Relaxed structures from a DFT study of the reaction O-AlMe2* + H2O2 → O-AlMe(OOH)* + CH4 (co-reactant's ligand exchange; following O-H* + AlMe3 → O-AlMe2* + CH4; the grafted Al is bonded to one O and one OH of the surface) on α-cristobalite SiO2(101) with 4.9 single silanols per nm²

They can include metastable forms, forms that only their symmetry keeps from distorting, and reference structures, such as a clean host or a free molecule. Many lattices were held, and may come from another functional. Learned potentials proposed many of the starting structures, and made any amorphous part.

A slab (1 Al, 2 C, 23 H, 66 O and 32 Si atoms), relaxed in r2SCAN+rVV10 with the first 40 atoms held:
124
Lattice="12.8567 0 0 -2.0524 12.6918 0 0 0 25" pbc="T T F"
H 7.08 2.814 6
H 3.353 5.987 6
H -0.375 9.16 6
H 8.755 12.333 6
H 1.73 0.184 6.474
H 10.859 3.357 6.474
H 7.132 6.53 6.474
H 3.405 9.703 6.474
O 5.86 1.102 7.332
O 2.133 4.275 7.332
O 11.262 7.448 7.332
O 7.535 10.621 7.332
Si 6.589 2.542 7.355
Si 2.862 5.715 7.355
Si -0.866 8.888 7.355
Si 8.264 12.061 7.355
Si 2.254 0.295 7.843
O 9.267 0.518 7.774
Si 11.383 3.467 7.843
O 5.539 3.691 7.774
Si 7.656 6.64 7.843
O 1.812 6.864 7.774
Si 3.929 9.813 7.843
O 10.941 10.037 7.774
O 0 2.816 7.898
O 9.129 5.989 7.898
O 5.402 9.162 7.898
O 1.675 12.335 7.898
Si 5.232 0.017 8.345
O 2.383 1.84 8.29
Si 1.505 3.19 8.345
O 11.512 5.013 8.29
Si 10.634 6.363 8.345
O 7.785 8.186 8.29
Si 6.907 9.536 8.345
O 4.058 11.358 8.29
O 7.806 2.577 8.414
O 4.078 5.75 8.414
O 0.351 8.923 8.414
O 9.481 12.096 8.414
Si 1.644 8.062 8.849
Si 9.107 1.721 8.854
O 10.408 2.676 8.866
Si 5.377 4.891 8.855
O 6.679 5.85 8.865
O 2.956 9.011 8.868
Si 10.788 11.238 8.854
O -0.775 12.202 8.863
O 5.245 0.674 9.821
O 1.53 3.858 9.806
O 10.649 7.014 9.822
O 6.915 10.14 9.845
O 1.372 7.469 10.321
O 8.931 1.155 10.363
O 5.194 4.305 10.351
O 10.652 10.658 10.358
O 0.085 2.174 11.2
Si 0.855 3.599 11.24
O 9.2 5.35 11.233
O 1.811 11.653 11.229
Si 4.579 0.406 11.265
Si 10 6.759 11.271
Si 6.293 9.919 11.313
O 5.507 8.516 11.392
O 3.548 1.592 11.636
O -0.182 4.787 11.579
O 8.986 7.966 11.644
O 5.287 11.144 11.649
Si 1.925 7.646 11.832
Si 9.436 1.38 11.889
Si 5.667 4.507 11.889
O 3.386 6.963 11.908
Si -1.69 10.892 11.884
O 10.901 0.763 12.14
O 7.147 3.906 12.128
O 2.101 9.199 12.213
O -0.231 10.288 12.176
O -1.616 12.464 12.237
O 9.536 2.943 12.274
O 5.773 6.068 12.281
O 5.776 0.465 12.37
Si 12.455 1.142 12.36
O 2.023 3.631 12.352
Si 8.685 4.313 12.376
O 11.161 6.779 12.395
Si 4.862 7.401 12.391
O 7.486 9.985 12.413
Si 1.344 10.621 12.416
Si -0.382 5.898 12.744
Si 8.828 9.135 12.745
Si 5.048 12.325 12.717
Si 3.319 2.752 12.752
O 4.629 3.698 12.833
O 0.902 6.875 12.827
O 10.093 10.121 12.825
O 8.386 0.589 12.85
O -0.159 1.842 13.811
O 8.897 5.019 13.832
O 1.744 11.272 13.809
O 4.758 7.932 13.905
H 0.753 1.804 14.142
O 2.881 2.121 14.181
H 9.8 4.98 14.182
O -0.742 5.166 14.153
O 8.558 8.496 14.234
O 4.688 11.625 14.189
H -0.366 4.291 14.309
H 8.643 7.54 14.34
H 5.405 8.536 14.309
H 5.381 11.033 14.58
H 3.497 1.564 14.676
H 7.243 9.334 14.965
Al 2.92 11.515 15.08
O 6.366 9.754 15.159
H 5.282 1.431 15.311
H 3.521 9.071 15.772
C 4.946 0.592 15.936
C 3.111 9.963 16.262
H 4.001 0.876 16.418
O 6.263 9.563 16.596
H 2.118 9.66 16.616
H 5.323 9.316 16.666
H 5.675 0.555 16.757
H 3.681 10.195 17.171

A slab (1 Al, 2 C, 23 H, 66 O and 32 Si atoms), relaxed in r2SCAN+rVV10 with the first 40 atoms held:
124
Lattice="12.8567 0 0 -2.0524 12.6918 0 0 0 25" pbc="T T F"
H 7.08 2.814 6
H 3.353 5.987 6
H -0.375 9.16 6
H 8.755 12.333 6
H 1.73 0.184 6.474
H 10.859 3.357 6.474
H 7.132 6.53 6.474
H 3.405 9.703 6.474
O 5.86 1.102 7.332
O 2.133 4.275 7.332
O 11.262 7.448 7.332
O 7.535 10.621 7.332
Si 6.589 2.542 7.355
Si 2.862 5.715 7.355
Si -0.866 8.888 7.355
Si 8.264 12.061 7.355
Si 2.254 0.294 7.843
O 9.266 0.518 7.774
Si 11.383 3.467 7.843
O 5.539 3.691 7.774
Si 7.656 6.64 7.843
O 1.812 6.864 7.774
Si 3.929 9.813 7.843
O 10.942 10.037 7.774
O 0 2.816 7.898
O 9.129 5.989 7.898
O 5.402 9.162 7.898
O 1.675 12.335 7.898
Si 5.232 0.017 8.345
O 2.383 1.84 8.29
Si 1.505 3.19 8.345
O 11.512 5.013 8.29
Si 10.634 6.363 8.345
O 7.785 8.186 8.29
Si 6.907 9.536 8.345
O 4.058 11.358 8.29
O 7.806 2.577 8.414
O 4.078 5.75 8.414
O 0.351 8.923 8.414
O 9.48 12.096 8.414
Si 1.648 8.064 8.848
Si 9.107 1.72 8.856
O 10.409 2.675 8.866
Si 5.378 4.893 8.854
O 6.681 5.849 8.867
O 2.956 9.015 8.869
Si 10.785 11.238 8.857
O -0.775 12.2 8.864
O 5.244 0.672 9.821
O 1.53 3.842 9.817
O 10.647 7.012 9.823
O 6.916 10.169 9.827
O 1.418 7.462 10.328
O 8.926 1.155 10.363
O 5.183 4.327 10.356
O 10.629 10.658 10.358
O 0.072 2.17 11.222
O 9.2 5.341 11.233
O 1.759 11.675 11.214
Si 4.565 0.41 11.261
Si 0.852 3.59 11.252
Si 9.986 6.759 11.268
O 5.496 8.505 11.292
Si 6.276 9.923 11.282
O 3.554 1.614 11.627
O -0.173 4.792 11.583
O 8.967 7.96 11.632
O 5.254 11.132 11.619
Si 9.408 1.369 11.898
Si 5.655 4.53 11.893
Si 1.915 7.673 11.852
Si -1.734 10.878 11.892
O 3.383 7.022 12.049
O 7.13 3.921 12.131
O 10.877 0.763 12.156
O 2.078 9.231 12.212
O -0.268 10.278 12.171
O 9.505 2.933 12.289
O 5.767 6.09 12.297
O -1.649 12.45 12.253
O 5.75 0.444 12.375
Si 12.431 1.133 12.374
O 2.011 3.619 12.378
Si 8.671 4.313 12.378
O 11.148 6.776 12.392
Si 4.903 7.452 12.377
O 7.462 9.975 12.377
Si 1.298 10.645 12.403
Si -0.393 5.905 12.743
Si 5.023 12.294 12.713
O 8.352 0.572 12.841
Si 3.324 2.755 12.759
O 4.613 3.731 12.839
O 0.88 6.9 12.831
Si 8.783 9.118 12.753
O 10.059 10.098 12.834
O -0.178 1.826 13.83
O 8.871 5.025 13.832
O 5.091 8.149 13.834
O 1.696 11.297 13.795
H 0.736 1.79 14.152
O 2.926 2.106 14.193
H 9.776 5.022 14.176
O -0.739 5.173 14.156
H 8.482 7.475 14.247
O 8.49 8.44 14.212
O 4.662 11.566 14.163
H -0.384 4.287 14.296
H 4.356 8.201 14.456
H 3.525 1.494 14.639
H 5.387 10.985 14.575
H 6.918 9.41 14.83
Al 2.927 11.359 15.042
O 7.651 11.147 15.111
H 2.738 8.801 15.336
O 6.563 10.204 15.291
H 5.232 1.215 15.556
C 3.134 9.624 15.95
H 8.084 11.088 15.976
C 4.866 0.324 16.087
H 4.159 9.38 16.254
H 3.861 0.546 16.468
H 2.54 9.595 16.872
H 5.504 0.252 16.977

A slab (1 Al, 2 C, 21 H, 64 O and 32 Si atoms), relaxed in r2SCAN+rVV10 with the first 40 atoms held:
120
Lattice="12.8567 0 0 -2.0524 12.6918 0 0 0 25" pbc="T T F"
H 7.08 2.814 6
H 3.353 5.987 6
H -0.375 9.16 6
H 8.755 12.333 6
H 1.73 0.184 6.474
H 10.859 3.357 6.474
H 7.132 6.53 6.474
H 3.405 9.703 6.474
O 5.86 1.102 7.332
O 2.133 4.275 7.332
O 11.262 7.448 7.332
O 7.535 10.621 7.332
Si 6.589 2.542 7.355
Si 2.862 5.715 7.355
Si -0.866 8.888 7.355
Si 8.264 12.061 7.355
Si 2.254 0.294 7.843
O 9.266 0.518 7.774
Si 11.383 3.467 7.843
O 5.539 3.691 7.774
Si 7.656 6.64 7.843
O 1.812 6.864 7.774
Si 3.929 9.813 7.843
O 10.942 10.037 7.774
O 0 2.816 7.898
O 9.129 5.989 7.898
O 5.402 9.162 7.898
O 1.675 12.335 7.898
Si 5.232 0.017 8.345
O 2.383 1.84 8.29
Si 1.505 3.19 8.345
O 11.512 5.013 8.29
Si 10.634 6.363 8.345
O 7.785 8.186 8.29
Si 6.907 9.536 8.345
O 4.058 11.358 8.29
O 7.806 2.577 8.414
O 4.078 5.75 8.414
O 0.351 8.923 8.414
O 9.48 12.096 8.414
Si 9.106 1.718 8.856
O 10.408 2.674 8.869
Si 5.379 4.894 8.856
O 6.682 5.848 8.866
Si 1.651 8.065 8.853
O 2.955 9.02 8.865
Si 10.783 11.237 8.857
O -0.776 12.199 8.865
O 5.224 0.667 9.824
O 1.511 3.84 9.819
O 10.642 7 9.827
O 6.951 10.19 9.815
O 1.456 7.478 10.344
O 8.909 1.144 10.36
O 5.19 4.348 10.367
O 10.608 10.658 10.356
O 0.02 2.202 11.239
O 5.452 8.519 11.182
Si 6.248 9.928 11.232
O 1.674 11.733 11.244
Si 4.523 0.444 11.26
Si 0.813 3.617 11.251
O 9.175 5.353 11.258
Si 9.96 6.773 11.266
O 5.212 11.136 11.532
O 3.553 1.683 11.612
O -0.199 4.836 11.566
O 8.942 7.988 11.587
Si 9.367 1.355 11.902
Si 5.637 4.572 11.911
Si 1.908 7.732 11.881
Si 11.064 10.887 11.899
O 3.383 7.127 12.149
O 10.838 0.765 12.178
O 7.102 3.962 12.188
O 2.03 9.298 12.217
O -0.332 10.287 12.204
O -1.697 12.463 12.24
O 9.449 2.918 12.286
O 5.756 6.139 12.296
O 5.72 0.452 12.368
Si 12.392 1.15 12.384
O 1.969 3.653 12.379
Si 8.657 4.32 12.405
O 11.112 6.808 12.403
Si 4.926 7.52 12.357
O 7.379 9.964 12.387
Si 1.224 10.692 12.432
Si -0.415 5.944 12.734
Si 8.715 9.111 12.737
Si 4.976 12.263 12.656
O 8.31 0.529 12.834
Si 3.294 2.807 12.758
O 4.571 3.797 12.849
O 0.855 6.942 12.826
O 9.977 10.115 12.825
O -0.209 1.827 13.843
O 5.173 8.3 13.778
O 1.598 11.347 13.829
O 8.917 4.998 13.863
O 4.576 11.41 14.049
O -0.762 5.206 14.144
H 4.909 10.492 14.088
H 0.705 1.785 14.165
O 2.894 2.135 14.178
H 9.834 4.966 14.178
H 6.062 8.203 14.151
O 8.353 8.392 14.153
H -0.337 4.36 14.328
H 8.768 7.544 14.348
H 3.52 1.555 14.633
Al 2.844 11.486 15.055
H 5.397 1.384 15.183
H 3.04 8.965 15.582
C 5.068 0.581 15.856
C 3.047 9.894 16.163
H 4.184 0.937 16.4
H 5.855 0.517 16.618
H 3.97 9.897 16.755
H 2.223 9.819 16.882

A slab (1 Al, 1 C, 19 H, 66 O and 32 Si atoms), relaxed in r2SCAN+rVV10 with the first 40 atoms held:
119
Lattice="12.8567 0 0 -2.0524 12.6918 0 0 0 25" pbc="T T F"
H 7.08 2.814 6
H 3.353 5.987 6
H -0.375 9.16 6
H 8.755 12.333 6
H 1.73 0.184 6.474
H 10.859 3.357 6.474
H 7.132 6.53 6.474
H 3.405 9.703 6.474
O 5.86 1.102 7.332
O 2.133 4.275 7.332
O 11.262 7.448 7.332
O 7.535 10.621 7.332
Si 6.589 2.542 7.355
Si 2.862 5.715 7.355
Si -0.866 8.888 7.355
Si 8.264 12.061 7.355
Si 2.254 0.295 7.843
O 9.267 0.518 7.774
Si 11.383 3.467 7.843
O 5.539 3.691 7.774
Si 7.656 6.64 7.843
O 1.812 6.864 7.774
Si 3.929 9.813 7.843
O 10.941 10.037 7.774
O 0 2.816 7.898
O 9.129 5.989 7.898
O 5.402 9.162 7.898
O 1.675 12.335 7.898
Si 5.232 0.017 8.345
O 2.383 1.84 8.29
Si 1.505 3.19 8.345
O 11.512 5.013 8.29
Si 10.634 6.363 8.345
O 7.785 8.186 8.29
Si 6.907 9.536 8.345
O 4.058 11.358 8.29
O 7.806 2.577 8.414
O 4.078 5.75 8.414
O 0.351 8.923 8.414
O 9.481 12.096 8.414
Si 9.107 1.719 8.856
O 10.408 2.676 8.867
Si 5.379 4.895 8.857
O 6.682 5.849 8.864
Si 1.65 8.063 8.85
O 2.953 9.02 8.865
Si 10.783 11.237 8.858
O -0.775 12.197 8.864
O 5.204 0.666 9.824
O 1.514 3.854 9.81
O 10.645 7.007 9.823
O 6.949 10.191 9.815
O 1.453 7.448 10.33
O 8.924 1.149 10.365
O 5.199 4.356 10.373
O 10.61 10.659 10.357
O 0.066 2.204 11.242
Si 0.831 3.633 11.248
O 5.444 8.539 11.193
Si 6.253 9.941 11.237
Si 4.524 0.475 11.275
O 9.175 5.365 11.251
Si 9.965 6.783 11.263
O 1.681 11.762 11.318
O 5.23 11.16 11.542
O 3.56 1.716 11.628
O -0.204 4.836 11.559
O 8.947 7.998 11.582
Si 9.399 1.372 11.902
Si 5.648 4.586 11.915
Si 1.91 7.711 11.861
Si 11.07 10.885 11.901
O 3.387 7.111 12.134
O 10.871 0.793 12.179
O 7.113 3.971 12.2
O 2.039 9.284 12.155
O -0.329 10.274 12.199
O -1.679 12.459 12.243
O 5.757 0.502 12.345
O 9.465 2.936 12.281
O 5.77 6.155 12.298
Si 12.431 1.159 12.391
O 1.994 3.709 12.364
Si 8.669 4.335 12.404
O 11.117 6.814 12.398
Si 4.922 7.527 12.358
O 7.384 9.97 12.391
Si 1.228 10.66 12.443
Si 5 12.304 12.649
Si -0.415 5.942 12.73
Si 8.719 9.113 12.74
O 8.346 0.546 12.841
Si 3.293 2.838 12.782
O 0.858 6.938 12.82
O 9.98 10.118 12.829
O 4.598 3.806 12.867
O -0.16 1.84 13.844
O 5.142 8.31 13.784
O 8.928 5.017 13.86
O 1.6 11.192 13.892
O 4.561 11.445 14.036
O -0.765 5.203 14.138
H 4.896 10.528 14.083
H 0.758 1.814 14.165
O 2.903 2.189 14.2
H 9.842 4.981 14.183
H 6.027 8.214 14.17
O 8.355 8.388 14.151
H -0.347 4.352 14.32
H 8.752 7.529 14.334
H 6.002 1.993 14.616
H 3.588 1.614 14.652
Al 2.876 11.596 14.994
O 4.764 0.665 15.158
O 6.073 1.304 15.296
H 3.478 9.443 16.239
C 3.181 10.459 16.525
H 2.278 10.358 17.134
H 3.964 10.856 17.178
